Computed values

With DD-PBE0, we obtain for one N atom replacing one O atom in a-InGaZnO$_4$ (per-site values, averaged) (remark: a learned potential made the glass; not checked against measurements, and a related check on crystals missed) an incorporation energy of ½N$_2$ into the O vacancy (initial charge 0, final charge -1, Fermi energy at the CBM, negative if exothermic) of -0.16 eV and an incorporation energy of ½N$_2$ into the O vacancy (initial charge +2, final charge -1, Fermi energy at the CBM, negative if exothermic) of -1.06 eV.